## clean Ir(111), surface Ir atom (bonded to 9 Ir, and to 2 C of the adsorbate; 0.2 Å above the adsorbate-free surface's top heavy atom; one of 2 alike) beside the adsorbed product of the step RuCp2 → Ru(C5H5)* + C5H5*, coverage 0.98 per nm²
r2SCAN ΔSCF on r2SCAN+rVV10 geometries results
remark: its lab check passed, but had no case like this; the product may have lower forms
BE(Ir 4f7/2) relative to the Fermi edge with single-line experimental calibration: 60.65 eV
Ir 4f7/2 relative binding energy (substrate line set to zero): -0.15 eV
initial-state contribution to the Ir 4f7/2 core-level shift relative to the substrate peak: -0.36 eV
Ir 4f7/2 final-state shift vs. the substrate line: 0.21 eV